First-principles data

PdNiGe2 (space group Pmc21), (010) surface, 18.0 Å film; PBEsol; mean distance to the nearest neighbour 2.396 Å; distance between the film's outermost nuclei 16.77 Å; shortest distance between two atoms 2.349 Å